DFT results

Within r²SCAN+rVV10//rev-vdW-DF2, the reaction Cu(cyclo[CCH2CH2CHCHCH2CH2CH])(hfac)* → Cu(hfac)* + cyclo[CCH2CH2CHCHCH2CH2CH]* on Al-terminated θ-CuAl2(001) (hfac: hexafluoroacetylacetonate) (remark: this method puts whole depositions too far uphill; the surface itself rearranges) is found to have a reaction energy (each species adsorbed separately) of -0.46 eV.